{"formula": "Fe12Ga3Ge", "sg": "Imm2", "xc": "r2SCAN meta-GGA", "remark": "doubtful: it includes the strain energy of another functional's geometry", "enthalpy of mixing ΔH_mix from the P63/mmc end members Fe3Ge and Fe3Ga [meV/atom]": -2.481}